Relaxed structures from a DFT study of the etch step (*N)2SiF2 + HF(g) + NH3(g) → (*N)SiF3 + *NH + NH3(g) (HF breaking the Si-N back bond, with NH3 as the proton's relay; once the site has reacted with 1 HF) on amorphous Si3N4 with 4.3 NH2 and 4.3 NH per nm²

They can include metastable forms, forms that only their symmetry keeps from distorting, and reference structures, such as a clean host or a free molecule. Many lattices were held, and may come from another functional. Learned potentials proposed many of the starting structures, and made any amorphous part.

A slab (3 F, 31 H, 46 N and 31 Si atoms), relaxed in r2SCAN+rVV10 with the first 39 atoms held:
111
Lattice="10.7284 0 0 0.5929 10.8538 0 0 0 25" pbc="T T F"
H 2.188 4.547 6
H 5.754 2.33 6.18
H 10.494 4.261 6.169
H 3.997 7.335 6.398
H 6.981 8.052 6.418
H 3.483 2.948 6.589
H 6.258 10.457 6.727
H 5.228 4.859 6.786
Si 1.007 4.577 6.898
H 1.956 8.568 7.009
H 10.335 1.802 7.179
N 3.734 6.919 7.282
Si 5.192 1.868 7.478
N 3.711 2.662 7.536
N 8.811 6.255 7.483
H 2.967 10.382 7.474
N 5.474 0.144 7.553
H 8.732 0.884 7.606
H 11.187 8.916 7.608
N 0.959 6.191 7.706
Si 7.428 7.49 7.714
N 8.138 0.096 7.828
Si 4.791 5.75 7.882
Si 2.231 7.385 7.867
N 10.335 8.554 8.019
N 1.193 3.546 8.275
Si 10.277 6.88 8.401
N 3.258 10.443 8.433
Si 10.619 2.415 8.501
N 6.178 6.616 8.522
Si 6.697 0.455 8.707
N 6.376 2.136 8.839
Si 2.889 3.427 8.774
Si 9.291 9.658 8.783
Si 8.696 4.95 8.914
N 7.897 8.588 8.904
N 9.094 3.269 8.985
N 3.942 4.813 9.137
N 2.371 7.853 9.543
Si 2.256 0.786 9.636
N 0.539 1.15 9.577
Si 3.497 9.253 9.626
Si 7.468 3.049 9.833
N 9.807 5.969 9.785
N 7.274 4.752 9.87
N 3.06 2.263 10.002
N 4.998 8.621 9.984
Si 6.659 8.913 10.049
Si 6.441 6.205 10.208
N 9.662 10.441 10.302
N 7.116 10.532 10.347
Si 3.935 5.089 10.831
N 3.446 10.551 10.829
Si 10.493 0.294 10.883
Si 1.996 7.065 11.134
N 7.097 7.569 11.082
N 5.032 6.281 11.245
N 2.324 5.327 11.348
Si 10.079 5.774 11.439
N 7.702 2.565 11.473
Si 8.444 10.326 11.516
Si 3.705 2.443 11.585
N 4.692 3.781 11.556
Si 4.716 7.933 11.594
N 0.405 7.103 11.748
N 0.989 9.801 11.714
N 10.537 4.126 11.793
N 10.193 1.4 12.148
N 3.067 8.033 12.139
N 4.794 1.264 12.192
Si 4.511 10.661 12.206
Si 9.345 2.877 12.254
Si 1.44 4.186 12.441
N 8.992 8.874 12.427
H 5.121 3.997 12.455
N 8.779 6.03 12.525
Si 7.957 7.507 12.541
Si 10.691 8.613 12.476
N 5.406 9.239 12.503
Si 6.467 1.805 12.551
N 2.331 2.669 12.647
N 7.398 0.408 12.878
Si 2.204 9.425 12.877
H 10.155 0.923 13.042
H 8.646 5.337 13.255
H 5.854 9.074 13.399
N 3.231 10.728 13.443
H 7.958 10.742 13.744
Si 2.231 1.489 13.895
N 6.176 2.852 13.871
N 9.056 3.264 13.923
N 0.95 8.807 13.911
N 7.041 7.572 14.041
N 1.265 4.748 14.056
H 0.728 5.6 14.17
H 6.481 6.738 14.2
H 6.911 3.42 14.266
H 9.928 3.571 14.355
H 8.675 2.517 14.493
H 5.411 2.659 14.503
H 2.102 4.861 14.618
H 1.143 8.082 14.595
F 0.846 1.508 14.667
H 7.662 7.674 14.839
F 3.294 1.891 15.026
H 3.999 9.578 15.172
H 5.196 8.478 15.403
F 2.582 6.93 15.681
H 3.269 7.665 15.707
N 4.29 8.785 15.75
H 4.416 9.124 16.698

A slab (3 F, 31 H, 46 N and 31 Si atoms), relaxed in r2SCAN+rVV10 with the first 39 atoms held:
111
Lattice="10.7284 0 0 0.5929 10.8538 0 0 0 25" pbc="T T F"
H 2.188 4.547 6
H 5.754 2.33 6.18
H 10.494 4.261 6.169
H 3.997 7.335 6.398
H 6.981 8.052 6.418
H 3.483 2.948 6.589
H 6.258 10.457 6.727
H 5.228 4.859 6.786
Si 1.007 4.577 6.898
H 1.956 8.568 7.009
H 10.335 1.802 7.179
N 3.734 6.919 7.282
Si 5.192 1.868 7.478
N 3.711 2.662 7.536
N 8.811 6.255 7.483
H 2.967 10.382 7.474
N 5.474 0.144 7.553
H 8.732 0.884 7.606
H 11.187 8.916 7.608
N 0.959 6.191 7.706
Si 7.428 7.49 7.714
N 8.138 0.096 7.828
Si 4.791 5.75 7.882
Si 2.231 7.385 7.867
N 10.335 8.554 8.019
N 1.193 3.546 8.275
Si 10.277 6.88 8.401
N 3.258 10.443 8.433
Si 10.619 2.415 8.501
N 6.178 6.616 8.522
Si 6.697 0.455 8.707
N 6.376 2.136 8.839
Si 2.889 3.427 8.774
Si 9.291 9.658 8.783
Si 8.696 4.95 8.914
N 7.897 8.588 8.904
N 9.094 3.269 8.985
N 3.942 4.813 9.137
N 2.371 7.853 9.543
Si 2.256 0.785 9.636
N 0.539 1.15 9.577
Si 3.497 9.252 9.626
Si 7.468 3.049 9.833
N 9.807 5.968 9.785
N 7.273 4.752 9.869
N 3.061 2.263 10.002
N 4.997 8.62 9.985
Si 6.659 8.913 10.049
Si 6.441 6.205 10.208
N 9.661 10.443 10.302
N 7.115 10.532 10.347
Si 3.935 5.089 10.831
N 3.447 10.551 10.829
Si 10.493 0.293 10.883
Si 1.996 7.065 11.134
N 7.096 7.569 11.081
N 5.032 6.281 11.245
N 2.324 5.327 11.348
Si 10.078 5.774 11.438
N 7.702 2.565 11.473
Si 8.443 10.326 11.515
Si 3.706 2.443 11.585
N 4.692 3.781 11.557
Si 4.715 7.932 11.595
N 0.405 7.102 11.75
N 0.989 9.799 11.711
N 10.538 4.125 11.794
N 10.194 1.399 12.149
N 3.066 8.031 12.141
N 4.794 1.264 12.193
Si 4.511 10.661 12.207
Si 9.346 2.876 12.255
Si 1.441 4.185 12.44
N 8.991 8.874 12.424
H 5.122 3.996 12.455
N 8.777 6.029 12.521
Si 7.956 7.506 12.54
Si 10.689 8.613 12.475
N 5.405 9.238 12.505
Si 6.468 1.804 12.551
N 2.331 2.669 12.647
N 7.399 0.408 12.878
Si 2.202 9.425 12.877
H 10.153 0.92 13.042
H 8.65 5.34 13.257
H 5.852 9.073 13.402
N 3.229 10.728 13.443
H 7.959 10.74 13.742
Si 2.23 1.488 13.894
N 6.177 2.85 13.872
N 9.059 3.266 13.924
N 0.944 8.813 13.911
N 7.047 7.573 14.042
N 1.272 4.746 14.056
H 0.763 5.615 14.176
H 6.492 6.736 14.21
H 6.912 3.418 14.267
H 9.93 3.581 14.353
H 8.683 2.518 14.497
H 5.411 2.658 14.503
H 2.109 4.825 14.624
H 1.131 8.095 14.604
F 0.848 1.509 14.671
H 7.671 7.684 14.836
F 3.297 1.89 15.023
H 3.949 9.577 15.19
H 5.129 8.461 15.408
F 2.498 6.948 15.742
H 3.193 7.675 15.751
N 4.234 8.783 15.768
H 4.384 9.127 16.711

A slab (3 F, 28 H, 45 N and 31 Si atoms), relaxed in r2SCAN+rVV10 with the first 39 atoms held:
107
Lattice="10.7284 0 0 0.5929 10.8538 0 0 0 25" pbc="T T F"
H 2.188 4.547 6
H 5.754 2.33 6.18
H 10.494 4.261 6.169
H 3.997 7.335 6.398
H 6.981 8.052 6.418
H 3.483 2.948 6.589
H 6.258 10.457 6.727
H 5.228 4.859 6.786
Si 1.007 4.577 6.898
H 1.956 8.568 7.009
H 10.335 1.802 7.179
N 3.734 6.919 7.282
Si 5.192 1.868 7.478
N 3.711 2.662 7.536
N 8.811 6.255 7.483
H 2.967 10.382 7.474
N 5.474 0.144 7.553
H 8.732 0.884 7.606
H 11.187 8.916 7.608
N 0.959 6.191 7.706
Si 7.428 7.49 7.714
N 8.138 0.096 7.828
Si 4.791 5.75 7.882
Si 2.231 7.385 7.867
N 10.335 8.554 8.019
N 1.193 3.546 8.275
Si 10.277 6.88 8.401
N 3.258 10.443 8.433
Si 10.619 2.415 8.501
N 6.178 6.616 8.522
Si 6.697 0.455 8.707
N 6.376 2.136 8.839
Si 2.889 3.427 8.774
Si 9.291 9.658 8.783
Si 8.696 4.95 8.914
N 7.897 8.588 8.904
N 9.094 3.269 8.985
N 3.942 4.813 9.137
N 2.371 7.853 9.543
Si 2.263 0.788 9.637
N 0.541 1.149 9.589
Si 3.487 9.259 9.634
Si 7.47 3.045 9.831
N 9.794 5.98 9.783
N 7.273 4.746 9.868
N 3.093 2.243 9.985
N 4.988 8.628 9.98
Si 6.654 8.911 10.05
Si 6.443 6.199 10.206
N 9.663 10.444 10.315
N 7.111 10.534 10.342
Si 3.916 5.094 10.827
Si 10.501 0.285 10.899
N 3.411 10.551 10.863
Si 1.966 7.07 11.097
N 7.096 7.564 11.071
N 5.032 6.272 11.234
N 2.286 5.361 11.269
Si 10.03 5.791 11.438
N 7.698 2.556 11.473
Si 8.428 10.337 11.518
Si 3.637 2.441 11.622
N 4.606 3.793 11.623
Si 4.713 7.921 11.581
N 11.107 7.109 11.744
N 0.983 9.788 11.749
N 10.496 4.153 11.784
N 3.056 7.977 12.128
N 4.748 1.265 12.227
N 10.23 1.416 12.166
Si 4.494 10.647 12.237
Si 9.338 2.886 12.258
Si 1.416 4.273 12.38
N 8.962 8.886 12.436
H 1.486 2.031 12.534
N 2.214 2.753 12.544
H 5.071 4.008 12.502
N 8.733 6.039 12.521
Si 10.651 8.61 12.478
N 5.425 9.226 12.475
Si 6.437 1.81 12.552
Si 7.919 7.518 12.556
N 7.389 0.425 12.883
Si 2.203 9.32 12.882
H 10.185 0.938 13.062
H 8.664 5.383 13.291
H 5.734 9.029 13.426
N 3.272 10.513 13.521
H 7.883 10.723 13.722
N 6.174 2.882 13.861
N 9.07 3.262 13.932
N 0.915 8.774 13.924
N 1.319 4.896 13.991
N 7.027 7.596 14.048
H 1.142 5.887 14.1
H 6.944 3.415 14.24
H 9.92 3.651 14.342
H 6.497 6.771 14.304
H 8.737 2.509 14.525
H 5.455 2.656 14.534
H 2.066 4.607 14.61
H 1.015 8.086 14.658
H 7.578 7.887 14.846
Si 2.443 0.439 14.975
F 1.085 1.24 15.076
F 3.613 1.46 15.282
F 3.011 10.294 16.2

A slab (3 F, 28 H, 45 N and 31 Si atoms), relaxed in r2SCAN+rVV10 with the first 39 atoms held:
107
Lattice="10.7284 0 0 0.5929 10.8538 0 0 0 25" pbc="T T F"
H 2.188 4.547 6
H 5.754 2.33 6.18
H 10.494 4.261 6.169
H 3.997 7.335 6.398
H 6.981 8.052 6.418
H 3.483 2.948 6.589
H 6.258 10.457 6.727
H 5.228 4.859 6.786
Si 1.007 4.577 6.898
H 1.956 8.568 7.009
H 10.335 1.802 7.179
N 3.734 6.919 7.282
Si 5.192 1.868 7.478
N 3.711 2.662 7.536
N 8.811 6.255 7.483
H 2.967 10.382 7.474
N 5.474 0.144 7.553
H 8.732 0.884 7.606
H 11.187 8.916 7.608
N 0.959 6.191 7.706
Si 7.428 7.49 7.714
N 8.138 0.096 7.828
Si 4.791 5.75 7.882
Si 2.231 7.385 7.867
N 10.335 8.554 8.019
N 1.193 3.546 8.275
Si 10.277 6.88 8.401
N 3.258 10.443 8.433
Si 10.619 2.415 8.501
N 6.178 6.616 8.522
Si 6.697 0.455 8.707
N 6.376 2.136 8.839
Si 2.889 3.427 8.774
Si 9.291 9.658 8.783
Si 8.696 4.95 8.914
N 7.897 8.588 8.904
N 9.094 3.269 8.985
N 3.942 4.813 9.137
N 2.371 7.853 9.543
N 0.528 1.127 9.565
Si 3.496 9.259 9.632
Si 2.245 0.785 9.654
Si 7.474 3.044 9.831
N 9.802 5.962 9.774
N 7.279 4.745 9.876
N 4.995 8.62 9.977
N 3.004 2.29 10.062
Si 6.661 8.911 10.061
Si 6.452 6.201 10.203
N 9.668 10.433 10.314
N 7.121 10.535 10.343
Si 3.957 5.087 10.82
Si 10.508 0.267 10.898
N 3.419 10.548 10.857
Si 1.983 7.068 11.086
N 7.125 7.55 11.063
N 5.048 6.278 11.242
N 2.33 5.351 11.285
Si 10.052 5.781 11.423
N 7.723 2.537 11.466
N 4.736 3.774 11.52
Si 8.441 10.326 11.523
Si 3.699 2.47 11.639
Si 4.708 7.925 11.581
N 0.388 7.106 11.689
N 0.993 9.77 11.74
N 10.524 4.126 11.768
N 3.059 7.961 12.128
N 4.763 1.261 12.221
N 10.225 1.388 12.152
Si 9.362 2.847 12.245
Si 4.484 10.643 12.248
H 5.167 4.009 12.415
Si 1.418 4.32 12.372
N 8.975 8.869 12.433
Si 6.456 1.792 12.544
Si 10.664 8.59 12.456
N 5.45 9.227 12.454
N 8.802 6.047 12.555
Si 7.935 7.505 12.551
N 2.424 2.936 12.783
N 7.381 0.4 12.885
Si 2.198 9.314 12.89
H 10.546 1.051 13.052
H 8.591 5.31 13.22
H 5.785 9.038 13.398
N 3.245 10.522 13.471
H 7.914 10.717 13.738
N 6.21 2.892 13.837
N 9.08 3.234 13.919
N 1.159 5.011 13.942
N 0.916 8.712 13.909
N 7.009 7.561 14.026
H 11.006 5.495 14.068
H 6.981 3.456 14.166
H 6.374 6.786 14.187
H 9.942 3.51 14.382
H 1.902 5.549 14.368
H 8.669 2.484 14.464
Si 2.59 2.78 14.463
H 3.481 10.537 14.454
H 5.56 2.646 14.569
H 1.034 7.948 14.56
F 3.659 1.682 14.91
H 7.576 7.681 14.857
F 1.273 2.339 15.215
F 3.253 4.025 15.206

A slab (3 F, 31 H, 46 N and 31 Si atoms), relaxed in r2SCAN+rVV10 with the first 39 atoms held:
111
Lattice="10.7284 0 0 0.5929 10.8538 0 0 0 25" pbc="T T F"
H 2.188 4.547 6
H 5.754 2.33 6.18
H 10.494 4.261 6.169
H 3.997 7.335 6.398
H 6.981 8.052 6.418
H 3.483 2.948 6.589
H 6.258 10.457 6.727
H 5.228 4.859 6.786
Si 1.007 4.577 6.898
H 1.956 8.568 7.009
H 10.335 1.802 7.179
N 3.734 6.919 7.282
Si 5.192 1.868 7.478
N 3.711 2.662 7.536
N 8.811 6.255 7.483
H 2.967 10.382 7.474
N 5.474 0.144 7.553
H 8.732 0.884 7.606
H 11.187 8.916 7.608
N 0.959 6.191 7.706
Si 7.428 7.49 7.714
N 8.138 0.096 7.828
Si 4.791 5.75 7.882
Si 2.231 7.385 7.867
N 10.335 8.554 8.019
N 1.193 3.546 8.275
Si 10.277 6.88 8.401
N 3.258 10.443 8.433
Si 10.619 2.415 8.501
N 6.178 6.616 8.522
Si 6.697 0.455 8.707
N 6.376 2.136 8.839
Si 2.889 3.427 8.774
Si 9.291 9.658 8.783
Si 8.696 4.95 8.914
N 7.897 8.588 8.904
N 9.094 3.269 8.985
N 3.942 4.813 9.137
N 2.371 7.853 9.543
Si 2.263 0.788 9.632
N 0.545 1.152 9.57
Si 3.494 9.254 9.635
Si 7.461 3.058 9.827
N 9.808 5.964 9.787
N 7.267 4.754 9.857
N 3.067 2.264 9.999
N 4.998 8.642 10.017
Si 6.661 8.909 10.045
Si 6.438 6.21 10.212
N 7.115 10.531 10.346
N 9.662 10.457 10.294
Si 3.931 5.086 10.832
N 3.437 10.557 10.827
Si 10.507 0.281 10.867
Si 1.993 7.064 11.143
N 7.086 7.577 11.074
N 5.022 6.281 11.232
N 2.319 5.32 11.363
Si 10.051 5.788 11.449
N 7.706 2.597 11.487
Si 8.443 10.33 11.507
Si 3.709 2.438 11.585
N 4.695 3.779 11.56
Si 4.73 7.927 11.62
N 0.988 9.793 11.711
N 10.518 4.134 11.823
N 0.398 7.099 11.757
N 10.216 1.4 12.13
N 4.797 1.255 12.186
Si 9.354 2.861 12.185
N 3.066 8.026 12.152
Si 4.503 10.655 12.206
N 8.976 8.884 12.404
H 5.104 4.015 12.463
Si 1.44 4.181 12.457
N 8.715 6.017 12.482
Si 10.672 8.614 12.468
Si 6.461 1.818 12.57
N 2.331 2.66 12.638
Si 7.92 7.516 12.559
N 5.405 9.233 12.559
N 7.433 0.439 12.873
Si 2.2 9.419 12.889
H 10.118 0.89 13.001
H 8.701 5.525 13.373
N 3.224 10.725 13.436
H 5.459 9.044 13.555
H 7.898 10.724 13.7
Si 2.235 1.476 13.889
N 6.174 2.806 13.921
N 0.928 8.816 13.909
N 9.15 3.021 13.992
N 7.051 7.468 14.037
N 1.253 4.663 14.089
H 6.703 3.6 14.275
H 8.727 2.181 14.39
H 10.099 3.111 14.376
H 8.568 3.887 14.422
H 0.653 5.44 14.376
H 5.347 2.623 14.473
H 7.13 6.584 14.543
H 1.038 8.06 14.575
F 0.837 1.499 14.653
H 2.074 4.636 14.683
H 7.099 8.246 14.677
F 3.273 1.915 15.025
F 7.863 4.878 14.954
H 9.74 7.565 15.521
H 9.279 6.004 15.598
N 10.094 6.622 15.649
H 10.44 6.576 16.603

A slab (3 F, 31 H, 46 N and 31 Si atoms), relaxed in r2SCAN+rVV10 with the first 39 atoms held:
111
Lattice="10.7284 0 0 0.5929 10.8538 0 0 0 25" pbc="T T F"
H 2.188 4.547 6
H 5.754 2.33 6.18
H 10.494 4.261 6.169
H 3.997 7.335 6.398
H 6.981 8.052 6.418
H 3.483 2.948 6.589
H 6.258 10.457 6.727
H 5.228 4.859 6.786
Si 1.007 4.577 6.898
H 1.956 8.568 7.009
H 10.335 1.802 7.179
N 3.734 6.919 7.282
Si 5.192 1.868 7.478
N 3.711 2.662 7.536
N 8.811 6.255 7.483
H 2.967 10.382 7.474
N 5.474 0.144 7.553
H 8.732 0.884 7.606
H 11.187 8.916 7.608
N 0.959 6.191 7.706
Si 7.428 7.49 7.714
N 8.138 0.096 7.828
Si 4.791 5.75 7.882
Si 2.231 7.385 7.867
N 10.335 8.554 8.019
N 1.193 3.546 8.275
Si 10.277 6.88 8.401
N 3.258 10.443 8.433
Si 10.619 2.415 8.501
N 6.178 6.616 8.522
Si 6.697 0.455 8.707
N 6.376 2.136 8.839
Si 2.889 3.427 8.774
Si 9.291 9.658 8.783
Si 8.696 4.95 8.914
N 7.897 8.588 8.904
N 9.094 3.269 8.985
N 3.942 4.813 9.137
N 2.371 7.853 9.543
Si 2.263 0.788 9.632
N 0.547 1.153 9.571
Si 3.492 9.255 9.633
Si 7.461 3.057 9.831
N 9.808 5.966 9.788
N 7.268 4.755 9.86
N 3.07 2.263 9.998
N 4.996 8.644 10.016
Si 6.66 8.911 10.042
Si 6.435 6.209 10.213
N 7.112 10.532 10.343
N 9.66 10.467 10.288
Si 3.928 5.081 10.834
N 3.436 10.553 10.829
Si 10.507 0.282 10.865
Si 1.992 7.061 11.14
N 7.071 7.581 11.08
N 5.017 6.279 11.232
N 2.314 5.318 11.357
N 7.704 2.592 11.488
Si 10.048 5.784 11.45
Si 8.441 10.34 11.502
Si 3.706 2.437 11.586
N 4.692 3.779 11.57
Si 4.737 7.928 11.614
N 0.991 9.782 11.689
N 10.508 4.125 11.818
N 0.4 7.095 11.761
N 10.214 1.39 12.135
N 4.793 1.252 12.183
Si 9.348 2.851 12.196
N 3.067 8.019 12.159
Si 4.501 10.655 12.208
Si 1.433 4.17 12.442
N 8.977 8.889 12.379
H 5.043 4.026 12.495
N 8.73 6.038 12.494
Si 10.667 8.617 12.453
Si 6.454 1.818 12.577
N 2.321 2.653 12.631
Si 7.922 7.527 12.557
N 5.4 9.23 12.57
N 7.426 0.437 12.87
Si 2.198 9.428 12.877
H 10.128 0.884 13.009
H 8.631 5.503 13.358
N 3.219 10.726 13.434
H 5.418 9.044 13.568
H 7.911 10.728 13.703
Si 2.233 1.48 13.893
N 6.174 2.788 13.937
N 0.913 8.847 13.897
N 9.134 3.023 13.995
H 3.666 6.481 14.033
N 7.065 7.47 14.044
N 1.249 4.663 14.077
H 6.691 3.601 14.264
H 0.635 5.446 14.27
H 5.131 5.851 14.308
H 8.686 2.198 14.396
H 5.306 2.67 14.443
H 10.076 3.096 14.395
H 8.545 3.922 14.416
H 2.131 4.781 14.573
N 4.15 5.761 14.568
H 7.292 6.638 14.594
H 7.056 8.285 14.641
F 0.835 1.5 14.654
H 1.01 8.183 14.653
F 7.844 4.896 14.87
F 3.279 1.905 15.021
H 4.11 6.048 15.543

A slab (3 F, 31 H, 46 N and 31 Si atoms), relaxed in r2SCAN+rVV10 with the first 39 atoms held:
111
Lattice="10.7284 0 0 0.5929 10.8538 0 0 0 25" pbc="T T F"
H 2.188 4.547 6
H 5.754 2.33 6.18
H 10.494 4.261 6.169
H 3.997 7.335 6.398
H 6.981 8.052 6.418
H 3.483 2.948 6.589
H 6.258 10.457 6.727
H 5.228 4.859 6.786
Si 1.007 4.577 6.898
H 1.956 8.568 7.009
H 10.335 1.802 7.179
N 3.734 6.919 7.282
Si 5.192 1.868 7.478
N 3.711 2.662 7.536
N 8.811 6.255 7.483
H 2.967 10.382 7.474
N 5.474 0.144 7.553
H 8.732 0.884 7.606
H 11.187 8.916 7.608
N 0.959 6.191 7.706
Si 7.428 7.49 7.714
N 8.138 0.096 7.828
Si 4.791 5.75 7.882
Si 2.231 7.385 7.867
N 10.335 8.554 8.019
N 1.193 3.546 8.275
Si 10.277 6.88 8.401
N 3.258 10.443 8.433
Si 10.619 2.415 8.501
N 6.178 6.616 8.522
Si 6.697 0.455 8.707
N 6.376 2.136 8.839
Si 2.889 3.427 8.774
Si 9.291 9.658 8.783
Si 8.696 4.95 8.914
N 7.897 8.588 8.904
N 9.094 3.269 8.985
N 3.942 4.813 9.137
N 2.371 7.853 9.543
Si 2.264 0.788 9.633
N 0.547 1.154 9.571
Si 3.493 9.254 9.632
Si 7.461 3.057 9.831
N 9.809 5.965 9.787
N 7.269 4.755 9.861
N 3.069 2.263 9.998
N 4.997 8.641 10.012
Si 6.66 8.912 10.043
Si 6.437 6.21 10.213
N 7.113 10.533 10.343
N 9.661 10.468 10.288
Si 3.929 5.082 10.833
N 3.437 10.552 10.828
Si 10.507 0.282 10.866
Si 1.993 7.06 11.14
N 7.073 7.581 11.081
N 5.019 6.279 11.234
N 2.315 5.317 11.357
Si 10.049 5.783 11.449
N 7.703 2.592 11.489
Si 8.442 10.342 11.501
Si 3.706 2.436 11.586
N 4.692 3.778 11.567
Si 4.737 7.928 11.613
N 0.992 9.783 11.691
N 10.509 4.125 11.816
N 0.4 7.095 11.759
N 10.213 1.391 12.136
N 4.793 1.252 12.184
Si 9.348 2.852 12.195
N 3.068 8.018 12.16
Si 4.501 10.655 12.21
Si 1.432 4.17 12.443
N 8.98 8.891 12.378
H 5.06 4.018 12.487
N 8.732 6.038 12.491
Si 10.669 8.617 12.452
Si 6.453 1.817 12.577
N 2.322 2.654 12.632
Si 7.928 7.53 12.556
N 5.403 9.232 12.56
N 7.427 0.437 12.871
Si 2.199 9.427 12.878
H 10.13 0.885 13.011
H 8.624 5.502 13.353
N 3.218 10.726 13.434
H 5.475 9.04 13.555
H 7.91 10.727 13.703
Si 2.234 1.48 13.894
N 6.166 2.791 13.932
N 0.914 8.842 13.897
N 9.137 3.033 13.995
H 3.722 6.492 14.049
N 1.247 4.666 14.076
N 7.084 7.504 14.053
H 6.689 3.597 14.27
H 0.633 5.452 14.257
H 8.709 2.203 14.405
H 5.307 2.656 14.448
H 10.08 3.129 14.39
H 8.534 3.92 14.408
H 5.091 5.731 14.473
H 2.132 4.8 14.568
H 7.26 6.646 14.582
H 1.019 8.169 14.644
F 0.836 1.502 14.654
N 4.094 5.774 14.67
H 7.19 8.303 14.663
F 7.806 4.893 14.849
F 3.282 1.901 15.021
H 4.026 6.147 15.613
